Computed values

According to GGA-PBEsol, Sc$_{14}$Sn$_4$B$_{18}$N$_3$ (P$\bar{3}$m1) has a bulk elastic modulus of 151 GPa.
At the r²SCAN+rVV10 level, Ba$_5$Ag$_6$C$_{32}$ (P$\bar{3}$1m) shows a net magnetization of 0.00 μ_B/atom.
According to r²SCAN+U+rVV10, TiO(SeO$_4$) (P4/n) has a theoretical electronic band gap of 3.26 eV.
According to r²SCAN+rVV10, BiMg$_3$Al$_5$Te$_9$ (P1) has a crystallographic density D$_x$ of 4.47 g/cm^3, a formation energy ΔE$_{cp}$ relative to the most competing phases of 35 meV atom⁻¹ and a cohesive energy of 3.35 eV/atom.
According to HSE, HgZn$_6$O$_7$ (R3) has a theoretical electronic band gap of 1.62 eV.
According to GGA-PBEsol, the (101) surface plane of ScTi$_2$Ru$_4$Bi (I4/mmm) has a specific surface energy of 1.93 J m-2.
According to GGA-PBEsol, the (301) surface of LaRhO3 (Pnma) (remark: may be polar) has a specific surface energy of 1.47 J m-2.
At the r²SCAN level, Re5CN2 (P-6m2) shows a crystallographic density D$_x$ of 18.15 g/cm^3, a formation energy ΔE$_{cp}$ relative to the most competing phases of 207 meV atom⁻¹, a cohesive energy of 6.74 eV/atom and a N(E$_F$) of 0.51 per eV per atom.